At the PBEsol+U level, Mg2VO3 (C2/m) shows a maximum local spin moment of 2.551 Bohr magnetons.
At the LDA level, La₃MnInS₇ (#173) (remark: not the ground state) shows a magnetic moment of 0.42 μ_B/atom.
At the r2SCAN level, As-site Si in BaPt₂As₂ (#139) (1 in every 10 substituted) shows a DOS near EF (about ±0.4 eV) of 0.419 states/eV per atom.
According to HSE06, a 2D slab of bismuth selenobromide (remark: doubtful) has a CBM depth below vacuum of 4.46 eV.
At the PBEsol level, a neutral missing Zr atom (site 2 of 2) in a sheet of HfZr₂S₃Se₃ (27-atom simulation cell) (remark: doubtful) shows a CBM depth below vacuum of 4.97 eV.
At the mBEEF level, the (0 0 1) surface of Cu₂Al (#63) (film thickness 8.5 Å) shows a work function of 4.83 eV.
At the HSE12+SOC level, the (1 1 0) surface of Al₂AsBi (#122) (film thickness 6.4 Å) shows an IP of 5.06 eV.
According to MGGAC, a 2D slab of Ag₂TeCl₆ (#148) (layer count 2) has an IP of 7.24 eV.
According to HISS, AlB₂N₂P (#119) has a calculated minimum direct band gap of 2.896 eV.
According to PBEsol, the (112̄0) surface of Ga₂PSb (#156) (film thickness 4.1 Å) has a calculated E_gap of 1.55 eV.
According to HSE06, a neutral Ge vacancy in LaZn2GaGe (P4/nmm) (40-atom cell) has a DOS near EF (about ±0.4 eV) of 0.219 states/eV per atom.
According to BEEF-vdW, the (010) surface of W4Mo2C3 (Cm) (18.0 Å film) has a calculated E_gap of 0.00 eV.